We ran ωB97M-V//ωB97X-D3(BJ) on gaseous HfO(OH)2 (name: dihydroxooxohafnium) (remark: not checked against measurements) and found that its vertical ionization potential is 10.17 eV, its adiabatic ionisation potential (AIP) is 9.09 eV, its VEA is 1.16 eV, its EA (adiabatic) is 1.27 eV and its VDE of the anion is 1.44 eV. We ran r²SCAN on Si on C's site next to interstitial H in 4H-SiC (P63mc) (4H polytype, charge -1, Cs symmetry, local vibrational mode: the highest of 3, mainly a stretch of Si-H) and found that its ν_harm is 1930 cm^-1 and its harmonic LVM frequency ω after D-for-H substitution at the defect is 1382 cm^-1. When the initial uptake of Mo(C6H6)2 with no inhibitor on Cu2O(100) with 5.6 bridging OH per nm² (a model of copper's native oxide) versus amorphous SiO2 with 4.1 OH per nm² (precursor at 10 Pa) is calculated with transition-state theory on HSE06-D3(BJ)//r2SCAN+rVV10 (no better than guessing on published processes) (remark: r2SCAN+rVV10 missed its lab check on sticking probabilities; first steps on ideal surfaces, not a film's selectivity; one patch of a glass that a learned potential made; the limits are for a further step that takes 1 s or no time; the slab has a lower form; this approach missed its lab check on selectivity; uptake on SiO2 may be too low; uptake on oxidised Cu may be too low), the lower limit of log10 of the uptake rate on oxidized Cu over that on SiO2 at 150 °C is -7.0, the lower limit of log10 of the uptake rate on oxidized Cu over that on SiO2 at 250 °C is -5.4, the lower limit of log10 of the uptake rate on oxidized Cu over that on SiO2 at 350 °C is -4.3, the upper limit of log10 of the uptake rate on oxidized Cu over that on SiO2 at 150 °C is -4.4, the upper limit of log10 of the uptake rate on oxidized Cu over that on SiO2 at 250 °C is -0.7 and the upper limit of log10 of the uptake rate on oxidized Cu over that on SiO2 at 350 °C is 1.8. We ran RPBE on diffusion of the Au_Ta-Va_Ta complex in bcc Ta (path: the lowest for long-range travel) (remark: the same calculation in PBEsol missed its lab check) and found that its lowest principal value of the elastic dipole difference, saddle point minus orientation-averaged ground state (positive = expansive) is 0.0 eV, its intermediate principal component of the activation elastic dipole, saddle point minus orientation-averaged ground state (positive if it expands the crystal) is 3.6 eV and its max. principal value of the migration dipole tensor, transition state minus orientational average of the ground state (> 0 for expansion) is 3.6 eV. We ran rev-vdW-DF2//r2SCAN+rVV10 on the etch step (*O)SiF3 + SF4(g) → *OSF3 + SiF4(g) (SF4 breaking the last Si-O back bond; once the site has reacted with 2 HF) on OH-functionalized amorphous SiO2 at 4.1 OH/nm² (at the Si that starts bonded to F at 1.56, F at 1.57, F at 1.57 and O at 1.60 Å, whose 1.60 Å bond breaks, 1.45 nm² cell) (remark: not checked against measurements; a better way to the gas may need less; one patch of a glass that a learned potential made; one site of one small amorphous model; the surface is metastable, as it has a lower form) and found that its E_des of the gaseous product is 0.32 eV. When Zn adatom on free-standing graphene with a divacancy is calculated with rev-vdW-DF2 on r2SCAN+rVV10 geometries (remark: the same calculation in r2SCAN+rVV10 missed its lab check), the adsorption energy at the most stable site, relative to the isolated atom (positive = bound) is 2.22 eV, the energy at the penetration transition state, referenced to the free atom is 0.54 eV, the energy at the global minimum site vs. adatom on the pristine sheet is -2.10 eV and the transition-state energy of through-layer migration, adatom on the pristine layer as reference is 0.67 eV. When (001)-oriented polar orthorhombic Hf0.5Zr0.5O2 (space group Pca2_1) between short-circuited (110)-oriented molybdenum electrodes (8 cation planes thick, ordered alloy, at -2% biaxial strain, bcc Mo strained to fit the film, abrupt single-domain model, polarization counted from cubic fluorite, at the interface that the polarization points toward) is calculated with r2SCAN+rVV10 (remark: not checked against measurements), the areal density of O(film)–Mo(electrode) contacts is 9.2 per nm², the minimum O(film)–Mo(electrode) interatomic distance d_min is 2.06 Å, the average length of interfacial contacts between O atoms of the film and Mo atoms of the electrode is 2.12 Å, the areal density of Zr(film)–Mo(electrode) contacts is 15.8 per nm², the minimum Zr(film)–Mo(electrode) interatomic distance d_min is 2.84 Å and the average length of interfacial contacts between Zr atoms of the film and Mo atoms of the electrode is 3.26 Å. When interstitial chlorine atom at a pure-edge Lomer dislocation in Si (Fd-3m) (Burgers vector 1/2⟨110⟩, line along ⟨110⟩, glide plane (001), core structure: 5/7 ring, one defect per 15.4 Å of line) is calculated with r²SCAN (remark: this method missed its lab check; the crystal between the cell's cores is strongly sheared), the defect–dislocation interaction energy at defect charge q = +1, with attraction counted as positive is 2.63 eV. When the gas-phase electron-impact dissociative ionization W(NH3) + e⁻ → NH3⁺ + W + 2e⁻ is calculated with r2SCAN-D4//ωB97X-D3(BJ) (remark: not checked against measurements; a ground state's spin is unsure), the thermochemical threshold at 0 K is 10.55 eV. When an O atom (bonded to 2 Ga and 1 Zn; 3.79 Å from the defect) at interstitial H (charge -1; as a hydroxyl; nearest metals Zn at 2.4 Å, Zn at 2.5 Å, Zn at 2.8 Å, In at 2.9 Å and Ga at 2.9 Å) in amorphous In-Ga-Zn oxide (In:Ga:Zn = 1:3:2) is calculated with HSE06 on r2SCAN geometries (remark: such values missed their lab check; a learned potential made the glass; metals trap two of the electrons, and in HSE06 such forms are almost never as stable as charge +1), the ¹⁷O NMR quadrupolar coupling parameter C_Q is 4.62 MHz. When defect-free O site near the all-amorphous interface of Al2O3 on InGaZnO4 (5.1 Å into the amorphous Al2O3 from interface 2, total charge +1, reaction: O-H → H on another O, sought towards the channel's middle) is calculated with r²SCAN (remark: one path at one site in one model; only H's modes are counted, with one too many at the saddle; not checked against measurements), the zero-point energy contribution to the forward reaction barrier for hydrogen (¹H) is -0.103 eV, the zero-point energy contribution to the forward reaction barrier for deuterium is -0.073 eV, the zero-point energy correction to the reverse barrier for hydrogen is -0.084 eV, the zero-point energy correction to the reverse barrier for deuterium is -0.059 eV, the ΔZPE of reaction for H is -0.019 eV and the ΔE_ZPE (reaction, D) is -0.014 eV. We ran HSE06 on Al on Ge's site in Ge4Se3S (P-1) (an ordered alloy, on the 2i site with 1 S + 2 Se neighbours at a mean 2.53 Å) (remark: a charge may not be stable; not checked against measurements) and found that its (+1/0) level relative to the valence band maximum is 0.68 eV, its (+1/0) level's depth below the conduction band minimum is 0.79 eV, its (0/-1) level relative to the valence band maximum is 0.71 eV and its (0/-1) level's depth below the conduction band minimum is 0.75 eV.